HSE06+D4 predicts that the (010) surface of Cd2SiO4 in Pbam (9.7 Å film) has an ionization potential of 6.07 eV.
PBEsol predicts that a (101)-oriented NaGaTe2 surface in I4/mcm, #140 (15.5-Å-thick slab) has an electron affinity of 4.22 eV.